Simulation summary

[MACE-MPA-0 (machine-learned potential)] ordered Al0.5Ga0.5N (space group R3m): frequency of the lowest Γ-point optical mode (negative values denote imaginary frequencies) = 164.8 cm⁻¹
[DFT (PBE)] cubic CsO4Cl: frequency of the lowest Γ-point optical mode (negative values denote imaginary frequencies) = 23.12 cm⁻¹, ε∞ (isotropic average) = 2.091, directionally averaged long-wavelength refractive index = 1.446, extraordinary minus ordinary refractive index = 0.000 [expt.: CsO4Cl (Pnma): refractive index 1.479 (at 589 nm)]
[DFT (PBE)] Ta2O5 (space group Cmmm), +1% biaxial strain in the (100) plane: frequency of the lowest Γ-point optical mode (negative values denote imaginary frequencies) = -132.4 cm⁻¹, ε∞ (isotropic average) = 5.488, directionally averaged long-wavelength refractive index = 2.343 [expt.: unstrained Ta2O5 (phase not stated): electronic permittivity 4.8, refractive index 2.27 (at 488 nm)]
[revPBE] SnSi2Ge3 (space group I-4m2): frequency of the lowest Γ-point optical mode (negative values denote imaginary frequencies) = 61.63 cm⁻¹
[DFT (PBEsol)] Cd3Be3SSe5 (space group P3m1): frequency of the lowest Γ-point optical mode (negative values denote imaginary frequencies) = 24.67 cm⁻¹
[PET-MAD-S 1.6 (machine-learned potential)] MgPbS2 (space group P4/mmm): frequency of the lowest Γ-point optical mode (negative values denote imaginary frequencies) = -102.2 cm⁻¹
[PBE+D3] ordered ZnSe0.5Te0.5 (space group P3m1), -0.5% biaxial strain in the (11-20) plane: frequency of the lowest Γ-point optical mode (negative values denote imaginary frequencies) = 30.06 cm⁻¹
[DFT (PBE)] Cr2FeRuN (space group P4/mmm): frequency of the lowest Γ-point optical mode (negative values denote imaginary frequencies) = -178.3 cm⁻¹
[PET-MAD-S 1.6 (machine-learned potential)] CsRbZrF6 (space group P3m1): frequency of the lowest Γ-point optical mode (negative values denote imaginary frequencies) = 44.70 cm⁻¹
[MACE-MPA-0 (machine-learned potential)] ordered In1.5Al0.5O3 (space group R3): frequency of the lowest Γ-point optical mode (negative values denote imaginary frequencies) = 127.7 cm⁻¹
[PET-OMat-S (machine-learned potential)] ZrPtCo5Ge6 (space group Cmm2): frequency of the lowest Γ-point optical mode (negative values denote imaginary frequencies) = -105.9 cm⁻¹
[PW91] delafossite CuInO2 (space group R-3m): frequency of the lowest Γ-point optical mode (negative values denote imaginary frequencies) = 115.9 cm⁻¹
[PET-MAD-S 1.6 (machine-learned potential)] rocksalt NbC, +1.6% biaxial strain in the (001) plane: frequency of the lowest Γ-point optical mode (negative values denote imaginary frequencies) = 381.3 cm⁻¹
[PET-MAD-S 1.6 (machine-learned potential)] GaAl5P3As3 (space group Cm): frequency of the lowest Γ-point optical mode (negative values denote imaginary frequencies) = 65.36 cm⁻¹
[DFT (PBE)] ScGaAlN3 (space group I4mm): frequency of the lowest Γ-point optical mode (negative values denote imaginary frequencies) = 117.3 cm⁻¹
[DFT (PBEsol)] ordered In0.75Ga0.25P (space group I-43m): frequency of the lowest Γ-point optical mode (negative values denote imaginary frequencies) = 35.13 cm⁻¹